Calculated properties

- Fr<sub>2</sub>SnI<sub>4</sub>, (100)-oriented film, thickness ≈ 9 Å, indices referred to the ordered cell, Cl substituted for the outermost I: HSE06 calculated band-gap energy 1.92 eV
- Cs<sub>2</sub>PdTe<sub>2</sub> (space group Immm): HISS calculated band-gap energy 1.46 eV
- Hf<sub>2</sub>IrPd(010) surface (space group Cmcm), 9.6 Å thick: LDA calculated band-gap energy 0.00 eV
- Fe<sub>5</sub>GaAl<sub>4</sub> (space group P4/mmm): HISS calculated band-gap energy 0.00 eV